Calculated properties

HSE06 hybrid DFT predicts that Mg on Al's site next to Y on Al's site in wurtzite AlN (P63mc) (charge 0, spin 1/2, about Cs symmetry, nucleus: N with 3 Al at 1.85 to 1.88 Å and 1 Y at 2.14 Å, 3.7 Å from the atom with the most spin, mean of 2 alike) has a principal component of A(¹⁴N) with the smallest absolute value of -0.35 MHz, a ¹⁴N A-tensor eigenvalue of intermediate magnitude of -0.57 MHz, a ¹⁴N hyperfine A-tensor eigenvalue with the largest absolute value of 3.01 MHz and a core-polarization contribution to the ¹⁴N isotropic hyperfine coupling constant of -1.16 MHz.